- In3PtRh2Y3 (P-62m): r2SCAN field gradient Vzz (Pt) 9.28 ×10²¹ V/m², field gradient's asymmetry (Pt) 0.00
- AlCuSeS (I212121): r2SCAN (remark: signs depend on the cell's orientation) second-harmonic coefficient (d14) 2.40 pm/V
- CmIrH6 (R-3m): r2SCAN field gradient Vzz (Ir) -1.34 ×10²¹ V/m², field gradient's asymmetry (Ir) 0.01, quadrupole coupling size (Ir) 26.5 MHz, highest NQR line (Ir) 13.2 MHz
- CoMg4Y (Pmma): r2SCAN + spin-orbit coupling orbital moments (spins along b, Y) -0.011 μB
- CrScMgS4 (Imma): r2SCAN + spin-orbit coupling orbital moments (spins along a, Cr) -0.016 μB, orbital moments (spins along b, Cr) -0.017 μB
- La2Pt3AuSb4 (P-4m2): r2SCAN quadrupole coupling size (Au) 166 MHz, highest NQR line (Au) 83.1 MHz
- NiPt6Au (P4/mmm): r2SCAN quadrupole coupling size (Au) 29.6 MHz, highest NQR line (Au) 14.8 MHz
- CrTaB3 (Cmcm): r2SCAN + spin-orbit coupling magnetic anisotropy constant 0.44 MJ/m³, magnetic anisotropy energy 0.12 meV per magnetic atom
- Ga2Co2Cr3 (R3m): r2SCAN + spin-orbit coupling magnetic anisotropy constant -0.26 MJ/m³, magnetic anisotropy energy -0.029 meV per magnetic atom
- NbKS2 (P63/mmc): HSE06 + spin-orbit coupling undoped Seebeck coefficient with scattering by density of states (600 K) 938 μV/K
- NiPd4Pt2 (Cmmm): r2SCAN field gradient Vzz (Pt) -2.50 ×10²¹ V/m², field gradient's asymmetry (Pt) 0.87
- rhombohedral AlF3, Ti_Al defect, defect formation energy minimized over growth conditions: r2SCAN with HSE06 band edges formation energy with Fermi level in mid gap 0.20 eV
- La2Ti2O7 (P21): r2SCAN electron polaron mass 6.2 m_e, hole Frohlich coupling 5.71
- SrSO4 (P21/c), at 600 K: r2SCAN lattice thermal conductivity (a) 1.4 W/(m K), lattice thermal conductivity (b) 1.2 W/(m K), lattice thermal conductivity (c) 1.3 W/(m K)
- Ru3Co3ScP4 (P-6m2): r2SCAN + spin-orbit coupling orbital moments (spins along c, Co) 0.019 μB, orbital moments (spins along c, Ru) -0.010 μB, orbital moments (spins along [120], Co) 0.021 μB
- Pt9FeHf2 (P4/mmm): r2SCAN field gradient Vzz (Hf) -0.56 ×10²¹ V/m², field gradient's asymmetry (Hf) 0.10, quadrupole coupling size (Hf) 45.4 MHz, highest NQR line (Hf) 9.72 MHz
- CuAsO4 (C2/m), W_As defect, in equilibrium with the host's decomposition products: r2SCAN+rVV10 with HSE06 band edges formation energy with Fermi level in mid gap 1.03 eV
- MgMn2Br6 (C2/m): r2SCAN + spin-orbit coupling orbital moments (spins along b, Mn) 0.012 μB, orbital moments (spins along [1 0 0.19], Mn) 0.012 μB
- IrPtCaO6 (P-31c): r2SCAN quadrupole coupling size (Ir) 216 MHz, highest NQR line (Ir) 108 MHz
- MnSc3C4 (Immm): r2SCAN + spin-orbit coupling magnetic anisotropy constant 0.062 MJ/m³, magnetic anisotropy energy 0.035 meV per magnetic atom
- NaHF2 (R-3m), at 300 K: r2SCAN lattice thermal conductivity 6.7 W/(m K), isotopically pure lattice thermal conductivity 6.8 W/(m K), lattice thermal conductivity in 100 nm grains 5.6 W/(m K), lattice thermal diffusivity 2.8 mm²/s, heat capacity weighted anharmonic linewidth percent of frequency 3.8
- Co(0001) on an AlPO4(10−12) substrate: r2SCAN+rVV10 (remark: this method failed a lab check: a work of adhesion's change between two substrates) work of separation 0.72 J/m², work of adhesion (at most twice the metal's surface energy) 0.72 J/m², contact angle 136 degrees
- La2Zr2O7 (Fd-3m), Al on Zr's site, in the growth that favours it most: r2SCAN with HSE06 band edges formation energy with Fermi level at valence band top (charge +2) -0.05 eV
- ordered TlMg0.5Hg0.5I3 (R3): r2SCAN+rVV10 field gradient Vzz (Hg) 48.0 ×10²¹ V/m², field gradient's asymmetry (Hg) 0.00